Simulation summary

Crystal & Space group & Case & Method & Remark & Hole mass (harmonic mean over directions) [m_e] \\
\hline
Sr2TiSnO6 & Fm-3m, #225 & -1% biaxial strain in the (001) plane & PBEsol & doubtful & 1.064 \\